First-principles data

| compound | case | method | remark | result |
|---|---|---|---|---|
| interstitial N at the coincidence interface of tetragonal MoSi2(110) with N-terminated wurtzite AlN(000-1) | 0.71 nm² of interface per solute atom, surface cell ratio 4:9, relative rotation 0.1°, residual AlN strain -2.8% / -3.1% | RPBE | the same calculation in r2SCAN missed its lab check; an idealized interface, with no sites tried inside the AlN; the conductor would break within itself first; the fracture surfaces are metastable | Rice-Wang change in the work of separation per solute atom (negative if embrittling) (solute on the MoSi2 fracture surface) -0.07 eV |
| Sb on the Si sublattice at the Σ5 (310)[001] symmetric tilt GB of CoSi₂ with the fluorite structure | A = 0.89 nm² per solute | r²SCAN | not checked against measurements; the host has moments that may be an artifact; the fracture surfaces are metastable | Rice-Wang change in the work of separation per solute atom (negative if embrittling) (solute left where the cleavage finds it) -0.05 eV; change in the work of separation per area (solute left where the cleavage finds it) -0.01 J/m²; free-surface segregation energy from a substitutional site in bulk CoSi2 (negative if bound) (solute left where the cleavage finds it) -0.80 eV |
| P at the coincidence-type interphase boundary between (111)-oriented Cu and (0001)-oriented, Ta-terminated trigonal Ta₂N | 0.72 nm² of interface per solute atom, surface cell ratio 13:9, relative rotation 13.9°, residual Ta₂N strain -1.2% / -1.2% | PBEsol | the same calculation in r2SCAN missed its lab check; an idealized interface, with no sites tried inside the Ta2N; the conductor would break within itself first | Rice-Wang change in the work of separation per solute atom (negative if embrittling) (solute on the Ta2N fracture surface) -1.28 eV |
| H segregated at the Σ3 (112)[11̄0] symmetric tilt grain boundary in fcc Ir | A = 0.72 nm² per solute | PBEsol | only its sign in r2SCAN was checked against measurements | Rice-Wang change in the work of separation per solute atom (negative if embrittling) (solute at its most stable site on either fracture surface) -1.13 eV |
| S substituting for Al at the coincidence interface of NiAl(110) with two sheets of graphene | a single solute atom per 1.04 nm², 9:20 in-plane cell ratio, misoriented by 30°, graphene strained 0.8%/-1.2% | rev-vdW-DF2 | the same calculation in r2SCAN missed its lab check; an idealized interface, with no sites tried inside the graphene | Rice-Wang change in the work of separation per solute atom (negative if embrittling) (solute on the NiAl fracture surface) -0.03 eV |
| C at the coincidence interface of Mo(110) with Ru(0001) | one solute atom per 1.05 nm², matched at 15:16 surface cells, rotated by 24.7°, Ru strained by 3% and 0.9% | r²SCAN | this method missed its lab check; an idealized interface, with no sites tried inside the Ru | Rice-Wang change in the work of separation per solute atom (negative if embrittling) (solute on the Ru fracture surface) -0.38 eV; change in the work of separation per area (solute on the Ru fracture surface) -0.06 J/m² |
| B at the coincidence-site interface formed by Mo(110) and 3C-SiC(111) with Si termination | 0.84 nm² of interface per solute atom, surface cell ratio 6:5, relative rotation 19.5°, residual SiC strain 2.3% / 0.2% | PBEsol | the same calculation in r2SCAN missed its lab check; an idealized interface, with no sites tried inside the SiC | Rice-Wang change in the work of separation per solute atom (negative if embrittling) (solute on the Mo fracture surface) -0.58 eV |
| H at the Ir(111)/TiN(111) coincidence interface with N-terminated TiN | 1.02 nm² of interface per solute atom, surface cell ratio 16:13, relative rotation 13.9°, residual TiN strain 0.8% / 0.8% | RPBE | the same calculation in r2SCAN missed its lab check; an idealized interface, with no sites tried inside the TiN | Rice-Wang change in the work of separation per solute atom (negative if embrittling) (solute on the Ir fracture surface) -0.67 eV |
| interstitial C at the coincidence interface of Al3Sc(111) with Si-terminated 3C-SiC(111) | one solute atom per 1.16 nm², matched at 4:13 surface cells, rotated by 13.9°, SiC strained by 4.1% and 4.1% | PBEsol | the same calculation in r2SCAN missed its lab check; an idealized interface, with no sites tried inside the SiC; the conductor would break within itself first; includes a transfer of charge that parted faces wouldn't have | Rice-Wang change in the work of separation per solute atom (negative if embrittling) (solute on the SiC fracture surface) 0.13 eV |
| interstitial boron at the commensurate interface between Ti(0001) and silicon-terminated CoSi₂(111) | area per solute 0.86 nm², surface cell ratio 7:12, relative rotation 10.9°, residual Ti strain -2.2% / -2.2% | r²SCAN | this method missed its lab check; an idealized interface, with no sites tried inside the Ti; the partner has distorted; the fracture surfaces are metastable; the host has moments that may be an artifact; the interface was relaxed in a higher electronic state; the conductor would break within itself first | Rice-Wang change in the work of separation per solute atom (negative if embrittling) (solute on the CoSi2 fracture surface) 1.53 eV; change in the work of separation per area (solute on the CoSi2 fracture surface) 0.29 J/m² |
| S substituting for Sc at the coincidence interface of Al3Sc(111) with Ta-terminated WC-type TaN(0001) | one solute atom per 0.87 nm², matched at 1:4 surface cells, rotated by 0°, TaN strained by -1.6% and -1.6% | RPBE | the same calculation in r2SCAN missed its lab check; an idealized interface, with no sites tried inside the TaN; the conductor would break within itself first | Rice-Wang change in the work of separation per solute atom (negative if embrittling) (solute on the Al3Sc fracture surface) -0.54 eV |
| copper atom replacing aluminum at the Σ3 [11̄0](112) symmetric tilt grain boundary in IrAl of CsCl type | A = 0.88 nm² per solute | PBEsol | not checked against measurements | Rice-Wang change in the work of separation per solute atom (negative if embrittling) (solute at its most stable site on either fracture surface) 0.98 eV |
| Si at the Rh(111)/β-Si₃N₄(0001) coincidence interface | 1.56 nm² of interface per solute atom, surface cell ratio 25:3, relative rotation 30°, residual Si₃N₄ strain 2% / 2% | RPBE | the same calculation in r2SCAN missed its lab check; an idealized interface, with no sites tried inside the Si3N4 | Rice-Wang change in the work of separation per solute atom (negative if embrittling) (solute on the Rh fracture surface) 0.30 eV |
| O interstitial at the coincidence-site-lattice interface between RuAl(110) and Ti-terminated TiN(111) | 1.64 nm² of interface per solute atom, surface cell ratio 13:21, relative rotation 11.3°, residual TiN strain 1.7% / -1.2% | r²SCAN | this method missed its lab check; an idealized interface, with no sites tried inside the TiN; the conductor would break within itself first | Rice-Wang change in the work of separation per solute atom (negative if embrittling) (solute on the RuAl fracture surface) 0.09 eV; change in the work of separation per area (solute on the RuAl fracture surface) 0.01 J/m² |
| Cl at the Σ13 (431)[-111] symmetric tilt grain boundary in fcc Cu | one solute atom per 0.98 nm² | PBEsol | only its sign in r2SCAN was checked against measurements | Rice-Wang change in the work of separation per solute atom (negative if embrittling) (solute left where the cleavage finds it) -2.71 eV |
| interstitial C at the coincidence interface of Pnma NiSi(010) with Ta-terminated WC-type TaN(0001) | 1.42 nm² of interface per solute atom, surface cell ratio 5:19, relative rotation 7.4°, residual TaN strain 3.5% / -3% | RPBE | the same calculation in r2SCAN missed its lab check; an idealized interface, with no sites tried inside the TaN; the conductor would break within itself first | Rice-Wang change in the work of separation per solute atom (negative if embrittling) (solute on the NiSi fracture surface) 0.18 eV |
| Cu at the (112̄4)[11̄00] symmetric tilt grain boundary of hcp Ru | A = 0.65 nm² per solute | RPBE | only its sign in r2SCAN was checked against measurements | Rice-Wang change in the work of separation per solute atom (negative if embrittling) (solute at its most stable site on either fracture surface) -0.96 eV |
| bcc Mo Σ5 (210)[001] symmetrical tilt grain boundary with Cl impurity | A = 0.89 nm² per solute | PBEsol | only its sign in r2SCAN was checked against measurements | Rice-Wang change in the work of separation per solute atom (negative if embrittling) (solute at its most stable site on either fracture surface) -3.81 eV |
| Al at the coincidence interface of Mo(110) with Ti-terminated TiN(111) | one solute atom per 0.98 nm², matched at 14:13 surface cells, rotated by 0.8°, TiN strained by 0.2% and -2.7% | RPBE | the same calculation in r2SCAN missed its lab check; an idealized interface, with no sites tried inside the TiN | Rice-Wang change in the work of separation per solute atom (negative if embrittling) (solute on the Mo fracture surface) -0.59 eV |
| silicon atom replacing rhodium at the Σ3 [11̄0](111) symmetric tilt grain boundary in RhAl of CsCl type | A = 0.61 nm² per solute | r²SCAN | not checked against measurements; the fracture surfaces are metastable | Rice-Wang change in the work of separation per solute atom (negative if embrittling) (solute at its most stable site on either fracture surface) -1.31 eV; change in the work of separation per area (solute at its most stable site on either fracture surface) -0.34 J/m²; free-surface segregation energy from a substitutional site in bulk RhAl (negative if bound) (solute at its most stable site on either fracture surface) -3.58 eV |
| zinc atom replacing aluminum at the Σ3 [11̄0](112) symmetric tilt grain boundary in RuAl of CsCl type | A = 0.87 nm² per solute | RPBE | not checked against measurements | Rice-Wang change in the work of separation per solute atom (negative if embrittling) (solute at its most stable site on either fracture surface) -0.43 eV |
| Ti at the coincidence interface of Cu(111) with Ti(0001) | area per solute 0.66 nm², surface cell ratio 4:3, relative rotation 30°, residual Ti strain -0.6% / -0.6% | r²SCAN | this method missed its lab check; an idealized interface, with no sites tried inside the Ti; the conductor would break within itself first | Rice-Wang change in the work of separation per solute atom (negative if embrittling) (solute on the Ti fracture surface) 0.77 eV; change in the work of separation per area (solute on the Ti fracture surface) 0.19 J/m² |
| Rh(N) Σ11 (113)/[11̄0] symmetric tilt grain boundary, fcc Rh host with N at the boundary | A = 0.84 nm² per solute | PBEsol | only its sign in r2SCAN was checked against measurements | Rice-Wang change in the work of separation per solute atom (negative if embrittling) (solute left where the cleavage finds it) -1.50 eV |
| Sb substitution for Si at the (011) TB of C54 TiSi₂ | boundary solute density of one atom per 1.13 nm², a, b and c assigned from shortest to longest axis | r²SCAN | not checked against measurements | Rice-Wang change in the work of separation per solute atom (negative if embrittling) (solute at its most stable site on either fracture surface) -1.78 eV; change in the work of separation per area (solute at its most stable site on either fracture surface) -0.25 J/m²; free-surface segregation energy from a substitutional site in bulk TiSi2 (negative if bound) (solute at its most stable site on either fracture surface) -1.90 eV |